DFT results

Q: What does GGA-PBEsol give for Cl dopant at the coincident-lattice interphase boundary between Ru(0001) and body-centred cubic Ta(110) (1 solute per 0.76 nm², 6:5 surface unit cell match, twist angle 19.5°, Ta strain 0.2% and -1.8%) (remark: the same calculation in r2SCAN missed its lab check; an idealized interface, with no sites tried inside the Ta; the conductor would break within itself first)?
A: The Rice-Wang ΔW_sep per solute, solute retained on the cleaved Ta surface (< 0 embrittling) is -5.31 eV.